{"formula": "GeBi2Te4", "sg": "R-3m, no. 166", "case": "Ti_{Bi}, 1 in 8", "xc": "r2SCAN+rVV10", "substitutional energy [eV]": -1.02}
{"formula": "chalcopyrite AgAlSe2", "sg": "I-42d", "case": "Zn substituting for Ag, 1 in 10", "xc": "optB86b-vdW", "remark": "doubtful: it includes the strain energy of another functional's geometry", "substitutional energy [eV]": 0.52}
{"formula": "WO3", "sg": "P6_3/mcm, no. 193", "case": "F_{O} (next to 1 W), 1 in 18", "xc": "HSE06 hybrid DFT", "remark": "doubtful: it includes the strain energy of another functional's geometry", "substitutional energy [eV]": -0.60}
{"formula": "LaY2Sc3O9", "sg": "P1, no. 1", "case": "Hf_{Y} (site 1 of 2), 1 in 4", "xc": "PET-OMat-S+D3(BJ) (machine-learned potential)", "substitutional energy [eV]": 0.82}
{"formula": "TiRuFeGe", "sg": "F-43m", "case": "Tl substituting for Ge, 1 in 8", "xc": "r2SCAN+rVV10+SOC", "substitutional energy [eV]": 2.77}
{"formula": "tetragonal HfO2", "case": "Rh_{Hf}, 1 in 8", "xc": "HSE06 hybrid DFT", "substitutional energy [eV]": 9.90}
{"formula": "Zr2TiMo3N6", "sg": "P312, no. 149", "case": "P_{N}, 1 in 18", "xc": "r2SCAN meta-GGA", "remark": "doubtful: the cells may differ in a second way, such as a distortion that only some of them made, so their differences needn't come from the stated change", "substitutional energy [eV]": 2.13}
{"formula": "Zr5ZnSb3", "sg": "P63/mcm", "case": "Cd substituting for Zn, 1 in 4", "xc": "HSE06 hybrid DFT", "remark": "doubtful: it includes the strain energy of another functional's geometry", "substitutional energy [eV]": 0.95}
{"formula": "double perovskite Sr2AlTaO6", "sg": "Fm-3m, no. 225", "case": "Cr_{Ta}, 1 in 4", "xc": "r2SCAN meta-GGA", "remark": "doubtful", "substitutional energy [eV]": 5.92}
{"formula": "UPt2Sn", "sg": "P6_3/mmc, no. 194", "case": "In_{Sn}, 1 in 8", "xc": "SevenNet-0 (machine-learned potential)", "substitutional energy [eV]": -0.57}
{"formula": "Sc2NbSi2", "sg": "P4/mbm, no. 127", "case": "W_{Nb}, 1 in 6", "xc": "r2SCAN+SOC", "substitutional energy [eV]": 0.59}
{"formula": "Ag2ZnSiO4", "sg": "Pc, no. 7", "case": "Se_{Zn}, 1 in 4", "xc": "r2SCAN+SOC", "remark": "doubtful: it includes the strain energy of another functional's geometry", "substitutional energy [eV]": 4.19}
{"formula": "ordered Mg0.75Cd0.25S", "sg": "P-43m, no. 215", "case": "Tl_{Cd}, 1 in 8", "xc": "DFT (PBEsol)", "substitutional energy [eV]": 1.63}
{"formula": "Pt2PdAl", "sg": "P4/mbm", "case": "Ir substituting for Pt, 1 in 16", "xc": "HSE06 hybrid DFT", "substitutional energy [eV]": 0.52}
{"formula": "MgC2", "sg": "P4_2/mnm, no. 136", "case": "Sn_{Mg}, 1 in 8", "xc": "HSE06 hybrid DFT", "substitutional energy [eV]": 4.38}
{"formula": "Pd5HgP", "sg": "P4/mmm, no. 123", "case": "Zn_{Hg}, 1 in 4", "xc": "HSE06 hybrid DFT", "remark": "doubtful: it includes the strain energy of another functional's geometry", "substitutional energy [eV]": -0.68}